{"compound": "rocksalt MgO", "system": "Au_Mg defect, charge 0, spin 1/2, about D4h symmetry, nucleus: Mg with 6 O at 1.93 to 2.13 Å, 4.3 Å from the atom with the most spin, mean of 2 alike", "method": "r2SCAN on HSE06 geometries", "remark": "the isotropic part lacks core polarization", "²⁵Mg Fermi contact term a_iso [MHz]": 0.66, "anisotropic ²⁵Mg hyperfine coupling constant b (A∥ = a + 2b) [MHz]": 0.01}
{"compound": "ordered Hf0.5Zr0.5O2", "space_group": "Pc", "system": "Mg_Hf–W_Hf center, polar orthorhombic phase, Hf and Zr in alternate (001) planes, charge -2, spin 1, about C1 symmetry, nucleus: Mg with 6 O at 2.07 to 2.30 Å, part of the defect, 3.57 Å from the atom with the most spin", "method": "PBEsol on HSE06 geometries", "remark": "the isotropic part lacks core polarization", "²⁵Mg Fermi contact term a_iso [MHz]": -1.02, "anisotropic ²⁵Mg hyperfine coupling constant b (A∥ = a + 2b) [MHz]": -0.13}
{"compound": "4H-SiC", "system": "As_Si–Mg_Si center, 4H polytype, charge 0, spin 1/2, on the quasi-cubic site of Si and the quasi-cubic site of Si, about C1 symmetry, nucleus: Mg with 4 C at 2.06 to 2.17 Å, part of the defect, 2.17 Å from the atom with the most spin", "method": "r2SCAN on HSE06 geometries", "remark": "the isotropic part lacks core polarization", "²⁵Mg Fermi contact term a_iso [MHz]": 2.92, "anisotropic ²⁵Mg hyperfine coupling constant b (A∥ = a + 2b) [MHz]": -3.30}
{"compound": "polar orthorhombic HfO2", "space_group": "Pca21", "system": "La_Hf–Mg_Hf center, charge 0, spin 1/2, about C1 symmetry, nucleus: Mg with 7 O at 2.00 to 2.46 Å, part of the defect, 2.46 Å from the atom with the most spin", "method": "PBEsol on HSE06 geometries", "remark": "the electron may be partly the host's own; the isotropic part lacks core polarization", "²⁵Mg Fermi contact term a_iso [MHz]": 0.73, "anisotropic ²⁵Mg hyperfine coupling constant b (A∥ = a + 2b) [MHz]": -0.18}
{"compound": "wurtzite GaN", "space_group": "P63mc", "system": "Ca_Ga–Mg_Ga center, charge 0, spin 1, about C1 symmetry, nucleus: Mg with 4 N at 2.00 to 2.09 Å, part of the defect, 2.09 Å from the atom with the most spin", "method": "r2SCAN on HSE06 geometries", "remark": "the isotropic part lacks core polarization", "²⁵Mg Fermi contact term a_iso [MHz]": 2.00, "anisotropic ²⁵Mg hyperfine coupling constant b (A∥ = a + 2b) [MHz]": -0.18}
{"compound": "α-Al2O3", "system": "Mg_Al–Zn_Al center, charge +1, spin 3/2, about C1 symmetry, nucleus: Mg with 6 O at 1.93 to 2.33 Å, part of the defect, 2.33 Å from the atom with the most spin", "method": "HSE06", "remark": "the isotropic part lacks core polarization", "²⁵Mg Fermi contact term a_iso [MHz]": 1.08, "anisotropic ²⁵Mg hyperfine coupling constant b (A∥ = a + 2b) [MHz]": -0.24}